Calculations on the reaction CF3C(O)2CHC(CF3)O* → CF3C(O)2CC(CF3)O* + H* on Ir(100) with optB88-vdW//rev-vdW-DF2 (remark: not checked against measurements) yield a reaction energy E_rxn, non-interacting separate adsorbates of -0.12 eV.
With optB88-vdW//rev-vdW-DF2, we obtain for CH₃CHCHC* dissociation to CH₂CHCHC* + H* over Si-terminated HfSi(210) (lattice constants b < c < a) (remark: not checked against measurements) a reaction energy E_rxn, non-interacting separate adsorbates of 0.31 eV.
Calculations on the reaction Cu(acac)2* → Cu(acac)* + acac* on Al-terminated θ-CuAl2(001) (acac: acetylacetonate) with rev-vdW-DF2 (remark: this method puts whole depositions too far uphill; the surface itself rearranges) yield a reaction energy E_rxn, non-interacting separate adsorbates of -1.49 eV.
With rev-vdW-DF2, we obtain for the reaction NiCl2* + Si* → NiCl* + SiCl* on Ni/Si-terminated NiSi(010) (axes b < a < c) (remark: this method puts whole depositions too far uphill) a reaction energy E_rxn, non-interacting separate adsorbates of -0.54 eV.